Calculated properties

HfSnO4 (space group P-4m2)
functional: GGA-PBEsol
remark: doubtful: it includes the strain energy of another functional's geometry
enthalpy of formation: -2.63 eV per atom

ZrGeSiO6 (space group P2, monoclinic)
functional: rSCAN
calculated smallest direct gap: 5.252 eV

ordered W0.75Mo0.25O3 (space group P4, tetragonal), uniaxially strained by -3% along [001]
functional: SevenNet-l3i5 (machine-learned potential)
strain-induced change in total energy: 9.288 meV/atom
longitudinal stress in uniaxial tension (+) or compression (−): -7.815 GPa

ordered Bi2S1.5Te1.5 (space group P2/m, monoclinic)
functional: PBE+D3(BJ)
cell length a: 7.132 angstrom
lattice parameter b: 4.190 angstrom
unit-cell edge length c: 10.07 angstrom
mass density: 7.367 g/cc
average nearest-neighbor distance ⟨dNN⟩: 2.859 angstrom
conventional-cell β: 100.1 °

ordered Ge1.5Si1.5N4 (space group Imm2, orthorhombic), (001) biaxial strain, ε = +1%
functional: GGA-PBEsol
strain-induced change in total energy: 2.555 meV/atom
mean in-plane normal stress in the tension-positive convention: 4.408 GPa

ilmenite-type ZnSnO3, +3% biaxial (0001) strain at constant perpendicular cell length
functional: PET-OMat-S (machine-learned potential)
remark: without LO-TO splitting
highest-frequency Γ mode without LO–TO splitting: 538 1/cm

ordered Ge0.75Si0.25 (space group P3m1, trigonal), (0001) biaxial strain, ε = -2.25%
functional: GGA-PBEsol
mean in-plane normal stress in the tension-positive convention: -4.576 GPa

BaSc2SnO6 (space group R32, rhombohedral)
functional: r2SCAN meta-GGA
CBM effective mass: 0.45 m0

In3La (space group Pm-3m, cubic)
functional: PET-OMAD-S (machine-learned potential)
B0: 58 GPa

Ge7C (space group C2/m, monoclinic)
functional: r2SCAN meta-GGA
remark: doubtful: it includes the strain energy of another functional's geometry
enthalpy of formation: 0.28 eV per atom

tetragonal BaTiO3 (space group P4mm), +1.5% biaxial strain in the (001) plane
functional: HSE06 hybrid DFT
calculated smallest direct gap: 3.477 eV
observed: unstrained BaTiO3 (P4mm): smallest direct gap 3.05 eV (298 K, optical absorption)

MoAg (space group Cmmm)
functional: PW91
cell volume per atom: 16.5 Å³/atom